orthorhombic WRu₃ (Imm2, orthorhombic), ε = -4.5% along [001], all other strain components zero / PET-OMAD-S (machine-learned potential) / E(ε) − E(0) 48.18 meV per atom / axial stress under uniaxial loading (tensile positive) -26.70 GPa